Simulation summary

r²SCAN+rVV10 predicts that a free-standing (01-11) film of 6 cation layers cut from hexagonal (P-3m1) La2O3 (5 HF adsorbed per side per 55 Å², (2×1) surface unit cell, indices of the 3.9 × 3.9 × 6.1 Å bulk cell) (remark: not checked against measurements) has a cation sublattice layer spacing L1–L2 (L1 at the surface, both faces averaged) of 3.206 angstrom, a cation sublattice layer spacing L2–L3 (L1 at the surface, both faces averaged) of 3.087 angstrom and a cation sublattice layer spacing L3–L4 (L1 at the surface, both faces averaged) of 2.957 angstrom.